{"compound": "TaRuPd₂", "space_group": "P4/mmm", "system": "Ni dopant on a Ru site (NiRu), 1/8 substitution", "method": "DFT-r2SCAN", "substitutional energy [eV]": -0.27}
{"compound": "GaS", "space_group": "R-3m", "system": "Cd dopant on a Ga site (CdGa), 1/14 substitution", "method": "r²SCAN+rVV10", "remark": "doubtful: it includes the strain energy of another functional's geometry", "substitutional energy [eV]": 1.31}
{"compound": "Al₂NP", "space_group": "P3m1", "system": "O dopant on a P site (OP) (site 2 of 2), 1/8 substitution", "method": "MACE-MPA-0 (machine-learned potential)", "substitutional energy [eV]": -4.24}
{"compound": "Zr3InN", "space_group": "Cmcm", "system": "O substituting for N, 1 in 6", "method": "DFT-r2SCAN", "substitutional energy [eV]": -1.50}
{"compound": "CoPt2Ni2", "space_group": "I4mm", "system": "Ag substituting for Pt (next to 4 Co, 4 Ni and 4 Pt), 1 in 10", "method": "DFT-PBEsol", "substitutional energy [eV]": 0.97}
{"compound": "La₂Cu₂Ga", "space_group": "P4/mbm", "system": "In dopant on a Ga site (InGa), 1/6 substitution", "method": "DFT-HSE06", "remark": "doubtful: it includes the strain energy of another functional's geometry", "substitutional energy [eV]": -0.26}
{"compound": "Fe₃CoPt₂Ni₂", "space_group": "Pmmm", "system": "Al dopant on a Fe site (AlFe) (next to 4 Fe, 4 Ni and 4 Pt), 1/12 substitution", "method": "SevenNet-l3i5 (machine-learned potential)", "substitutional energy [eV]": -2.06}
{"compound": "Sc2RuNi", "space_group": "Fm-3m", "system": "Mg substituting for Sc, 1 in 16", "method": "r²SCAN+SOC", "substitutional energy [eV]": 1.03}
{"compound": "TiNb8", "space_group": "I4/mmm", "system": "Ta substituting for Nb (next to 6 Nb and 2 Ti), 1 in 24", "method": "SevenNet-0 (machine-learned potential)", "substitutional energy [eV]": -0.04}
{"compound": "Sn₃ZnO₄", "space_group": "Amm2", "system": "Ga dopant on a Zn site (GaZn) (site 1 of 2), 1/4 substitution", "method": "r²SCAN+rVV10", "substitutional energy [eV]": 0.07}
{"compound": "Nb₂CoNi₃", "space_group": "P6₃/mmc", "system": "Ru dopant on a Co site (RuCo), 1/6 substitution", "method": "DFT-PBEsol", "substitutional energy [eV]": 0.05}
{"compound": "BaV2O6", "space_group": "C2/m", "system": "F substituting for O (site 2 of 3), 1 in 36", "method": "DFT-PBEsol", "substitutional energy [eV]": -0.03}